Calculated properties

At the DFT (LDA) level, Al3N2As (P3m1, No. 156) shows an E_form of -1.05 eV/atom.

At the MACE-MPA-0 (machine-learned potential) level, VEuO2S (P4/mmm, No. 123) shows a minimum optical phonon frequency ω_min at the Γ point (imaginary modes negative) of -144.4 cm^-1.

At the vdW-DF-C09 level, fluorite CdF2 (-4.5% uniaxial strain along [110]) shows a total energy per atom referenced to zero strain of 5.624 meV per atom and a stress along the uniaxial loading direction (positive for tension) of -3.151 GPa.

According to rVV10, PbSnSeTe (R3m, No. 160) (remark: doubtful) has a c-axis length of 22.01 Å.

At the DFT-PBEsol level, Ni2Fe3 (C2/m, No. 12) (-2.4% biaxial strain in the (100) plane) shows a volume of 10.7 Å³/atom.

According to DFT (LDA), Mo3TaS8 (P-6m2, No. 187) (+3% biaxial strain in the (0001) plane) has an electronic DOS in a window of about ±0.4 eV centered on the Fermi energy of 0.184 states/eV per atom.

According to DFT-PBE, ordered BaZr0.5Ti0.5O3 (P4/mmm, No. 123) (-1.5% biaxial strain in the (001) plane) has a total energy per atom referenced to zero strain of 6.941 meV per atom and a mean biaxial stress (tension positive) of -5.143 GPa.

According to CHGNet 0.3.0 (machine-learned potential), 2H-LiNbS2 (P63/mmc) (-3.6% uniaxial strain along [11-20]) has a minimum optical phonon frequency ω_min at the Γ point (imaginary modes negative) of 37.87 cm^-1.